According to PBEsol + Landauer transport, substitutional Ag on Co sites at the Σ11 (113)[1-10] STGB in fluorite CoSi2 (solute coverage of 1.07 nm⁻²) (remark: the same calculation in r2SCAN missed its lab check on pure metals' clean boundaries; may not be converged) has a ΔRA relative to the clean boundary of 0.29 fΩ m², a specific resistance (resistance × area) of 2.16 fΩ m², a ⟨R⟩, average electron reflection probability of 63.7 % and a Landauer conductance divided by cross-sectional area of 0.2946 ×10¹⁵ S/m².

According to transition-state theory on optB88-vdW//r²SCAN+rVV10, the reaction Hf(MeCp)2Me(OMe) → Hf(MeCp)2(OMe)* + Me* (Hf(MeCp)2Me(OMe) = methoxo(methyl)bis(methylcyclopentadienyl)hafnium) at a full inhibitor layer of (dimethylamino)trimethylsilane (bound by SiMe3(NMe2) → SiC5H14N* + ½ H2; 2.0 per nm²) on bare (110) face of tungsten (1.48 nm² slab cell, gas phase at 10 Pa) (remark: not checked against measurements; a product has no bond to the surface, and might desorb; an unconfirmed saddle; the inhibitors move aside, over an unknown barrier; with estimated vibrations) has a log10(r_net / s⁻¹) per site at 150 °C, competing reactions neglected of -16.3, a log10(r_net / s⁻¹) per site at 250 °C, competing reactions neglected of -14.5 and a log10(r_net / s⁻¹) per site at 350 °C, competing reactions neglected of -14.7.

At the r2SCAN level, a Ga atom (neighbours O at 1.86, 1.87, 1.87 and 1.88 Å; nearest metal Ga at 2.88 Å; 2.31 Å from the defect) at an O vacancy (charge +2; the missing O was bonded to 2 Ga and 1 Zn; nearest metals Zn at 2.2 Å, Ga at 2.3 Å, Ga at 2.3 Å, Ga at 3.0 Å and Ga at 3.2 Å) in amorphous In-Ga-Zn oxide (In:Ga:Zn = 1:2:1) (remark: such values missed their lab check; a learned potential made the glass) shows a ⁷¹Ga quadrupolar coupling constant C_Q of 9.5 MHz and an EFG asymmetry parameter η of 0.35.

At the PBEsol on r²SCAN geometries level, the mean line of the regular N atoms inside the electrode in a stack of monoclinic ZrO2(010) between TiN(001) electrodes (remark: one small model of the interface; the stack has a lower, rebuilt form) shows a site-to-site standard deviation of the initial-state N 1s binding energy shift of 0.03 eV.

At the transition-state theory on HSE06-D3(BJ)//r²SCAN+rVV10 level, tetrakis(dimethylamido)hafnium adsorbed on a full inhibitor layer of hexamethyldisilazane (bound by SiMe3(NHSiMe3) + H* → SiC3H9* + SiC3H11N; 2.5 per nm²), less one molecule per cell, on amorphous HfO2 surface with an OH density of 6.7 nm⁻² (1.19 nm² periodic slab model) (remark: not checked against measurements; one patch of a glass that a learned potential made; with estimated vibrations) shows an Arrhenius activation energy of molecular desorption at 250 °C of 1.11 eV, a base-10 logarithm of the rate constant for desorption of the intact molecule in s⁻¹ at 150 °C of 5.9, a base-10 logarithm of the rate constant for desorption of the intact molecule in s⁻¹ at 250 °C of 8.4 and a base-10 logarithm of the rate constant for desorption of the intact molecule in s⁻¹ at 350 °C of 10.1.

According to ωB97X-D3(BJ), gaseous WF5(NEt2)⁻ (doublet, anion of: (diethylamido)pentafluorotungsten) has a θ_max(F–W–N) of 180 degrees.

At the PBE0-D3(BJ)//ωB97X-D3(BJ) level, the gas-phase dissociative ionization e⁻ + 4-CF3C6H4NH2 → C7H4F3⁺ (SMILES FC(F)(F)c1cc[c]cc1) + NH2 + 2 e⁻ (parent molecule: 4-(trifluoromethyl)aniline) shows a thermochemical reaction threshold ΔE(0 K) of 13.21 eV.

According to r2SCAN, an O atom (bonded to 1 In, 2 Ga and 1 Zn; 3.06 Å from the defect) at interstitial H (charge -1; as a hydroxyl; nearest metals Zn at 2.3 Å, Zn at 2.4 Å, Ga at 2.7 Å, Zn at 2.7 Å and Ga at 2.7 Å) in amorphous InGaZnO_x (In/Ga/Zn molar ratio 2/2/1) (remark: such values missed their lab check; a learned potential made the glass; the structure isn't a minimum in HSE06; metals trap two of the electrons, and in HSE06 such forms are almost never as stable as charge +1) has a C_Q (e²qQ/h) of ¹⁷O of 2.76 MHz and an EFG asymmetry parameter η of 0.85.

At the LAK level, Ru3ScC (Pm-3m, No. 221) (remark: not checked against measurements) shows a ρλ at constant λ of 14.2 ×10⁻¹⁶ Ω m².

According to PBEsol + Boltzmann transport with a constant relaxation time, Al3Zr4 (P6/mmm, No. 191) (crystal structure from r2SCAN) (remark: the same calculation in r2SCAN missed its lab check on Hall coefficients for a constant mean free path; may not be converged) has a 295 K ordinary Hall coeff. (low field, B along a, − for electrons, + for holes) of 2.07 ×10⁻¹⁰ m³/C, an ordinary part of the weak-field Hall coefficient at 295 K for H//c (R_H < 0 if electron-like) of 8.19 ×10⁻¹⁰ m³/C and a low-field ordinary Hall constant at 295 K, averaged over field directions (positive if hole-like) of 4.11 ×10⁻¹⁰ m³/C.

At the r²SCAN with HSE06 band edges level, a Sr_Ti center in rutile TiO2 (best-case growth conditions for incorporation, μ_Sr = -6.2 eV and μ_Ti = -7.76 eV with the elemental standard states as zero) (remark: not converged with the cell's size; not checked against measurements) shows an E_form at the VBM (q = 0) of 6.38 eV, an E_form at the VBM (q = -2) of 6.76 eV and a formation energy with the Fermi level at midgap of 3.38 eV.

At the HSE06 on r²SCAN geometries level, a Zn atom (bonded to 4 O; 3.61 Å from the defect) at interstitial H (charge -1; as H on metal; nearest metals Zn at 1.7 Å, In at 2.0 Å, Ga at 2.9 Å, Zn at 2.9 Å and Zn at 3.2 Å) in amorphous In-Ga-Zn oxide (In:Ga:Zn = 3:1:2) (remark: such values missed their lab check; a learned potential made the glass; usually not the lowest form at this charge) shows a nuclear quadrupole coupling constant C_Q of ⁶⁷Zn of -26.8 MHz.

At the scalar-relativistic r²SCAN level, an isolated pair of neutral Sr and Cd atoms (lowest electronic state found, spin-unrestricted) shows an expectation value of the total spin-squared operator S² at r = 0.7 Å of 2.04, an expectation value of the total spin-squared operator S² at r = 0.8 Å of 2.02, an expectation value of the total spin-squared operator S² at r = 0.9 Å of 2.02, an expectation value of the total spin-squared operator S² at r = 1 Å of 2.02, an expectation value of the total spin-squared operator S² at r = 1.1 Å of 2.02 and an expectation value of the total spin-squared operator S² at r = 1.2 Å of 2.02.

According to r2SCAN, a Cl_O center in tetragonal TiPbO3 (P4mm, No. 99) (Wyckoff 1b site, 1-fold coordinated by Ti, mean neighbour distance 1.76 Å) has a chlorine Bader net charge at a total defect charge of +1 of -0.70 e.

At the r²SCAN+rVV10 level, atomic chlorine on the bare ZrN(100) surface (θ = 0.73 nm⁻²) (remark: the program warned about an electronic state) shows a surface preparation energy (distortion to the adsorption geometry) of 0.33 eV, an adsorbate-surface interaction energy E_int at the adsorbed geometry of -5.24 eV, a change in nonlocal dispersion energy on adsorption of -0.09 eV, a zero-point vibrational energy difference upon adsorption of 0.02 eV and a maximum adsorbate vibrational wavenumber (harmonic approximation) of 289 cm^-1.

At the rev-vdW-DF2 level, solid Zr2(C6H15NSi)2(NMe2)4 (C6H15NSi has SMILES CC(C)(C)[Si](C)(C)[N-2]) (molecular crystal, space group P21/c, Z = 2 in the primitive cell) shows a dens. of 1.328 g/cm3, a unit cell dimension along the unique axis of 13.539 Å and a lowest optic mode frequency at the Brillouin-zone centre of 15 cm^-1.

At the ωB97M-V//ωB97X-D3(BJ) level, the gas-phase dissociative electron attachment e⁻ + CHBr2 → CBr2 + H⁻ (remark: not checked against measurements) shows a thermochemical reaction threshold ΔE(0 K) of 2.96 eV.

According to r2SCAN, ferroelectric orthorhombic (Pca2_1) Hf0.75Zr0.25O2 with 3.12% uncompensated oxygen vacancies (per O site) (stress-free, one SQS (Hf24Zr8O62), homogeneous switching, polar layers become spacers and spacers become polar) (remark: not checked against measurements; an electronic state is unsure) has an energy of the switched state referenced to the as-built state, dopants staying on the same sites of 16.4 meV per formula unit and a ½ΔP on switching, c-axis component of 52.4 μC/cm².

According to PBEsol at r²SCAN's lattice, B_Si–V_O in alpha-quartz SiO2 (charge 0, C1 symmetry, local vibrational mode: the highest of 4, mainly a stretch of O-B) (remark: its lab check passed, but had no case like this) has a harmonic vibrational wavenumber of 1352 cm^-1.

According to r2SCAN, an O atom (neighbours Ga at 1.98 Å (which has 6 O), In at 2.06 Å (5 O), In at 2.09 Å (5 O); 3.71 Å from the defect) at an O vacancy holding one H (charge +1; as H on metal; the missing O was bonded to 1 In, 1 Ga and 2 Zn; nearest metals Zn at 1.9 Å, Zn at 2.0 Å, Ga at 2.9 Å, Ga at 3.0 Å and In at 3.7 Å) in amorphous In-Ga-Zn oxide (In:Ga:Zn = 4:2:3) (remark: not checked against measurements; a learned potential made the glass; includes a lasting rearrangement of the glass; without the cell's charged background, about 0.2 eV higher per unit of positive charge; with the core hole its sign may differ) has an initial-state O 1s binding energy relative to the average for oxygen in the defect-free film of -0.24 eV and an initial-state chemical shift of the O 1s XPS binding energy from the same atom's defect-free value of -0.26 eV.

According to optB88-vdW//rev-vdW-DF2, the reaction CH2NH2* → CH2* + NH2* on Mo/Si-terminated tetragonal MoSi2(110) (remark: not checked against measurements) has a ΔE of reaction with adsorbates at infinite separation of -0.65 eV.

At the ωB97X-D3(BJ) level, gaseous In(Me-amd) (name: (N,N'-dimethylacetamidinato)indium) shows a minimum In–N distance between central atom and ligand of 2.312 Å, a longest center-to-ligand In–N distance of 2.319 Å and an angle N-In-N of 58 degrees.

At the rev-vdW-DF2 level, the *SiH2N(C(CH3)(NCH(CH3)2))(CH(CH3)2) → *iPr-amd + *SiH2 step on copper (111) (iPr-amd: N,N'-diisopropylacetamidinate) shows a d_TS(N-Si), breaking bond of 2.81 Å, an imaginary frequency of the transition state (magnitude, rigid slab) of 107 cm^-1, a net atomic Bader charges summed over the adsorbate in the transition state of -0.29 e and a ZPE(TS) − ZPE(reactant state) of -0.07 eV.

At the BEEF-vdW on rescaled rev-vdW-DF2 geometries level, Cu substituting for one Al atom in the outermost atomic layer of Al-terminated θ-CuAl2(001) (remark: the same calculation in rev-vdW-DF2 missed its lab check on pure metals) shows an energy to replace one aluminum atom with copper using the elemental solids as reservoirs of 0.16 eV and a seg. energy (ref. like site at depth 4.7 Å, negative favors this site) of -0.09 eV.